Calculated properties

Compound & Symmetry & Case & Method & Softest optical mode frequency at q = 0 (negative if unstable) [1/cm] \\
\hline
strontium calcium antimonide (SrCaSb) & I4/mmm & under 2 GPa pressure & r2SCAN meta-GGA & 68.23 \\
Pd$_4$Ag intermetallic & R$\bar{3}$m & - & r2SCAN meta-GGA & 47.92 \\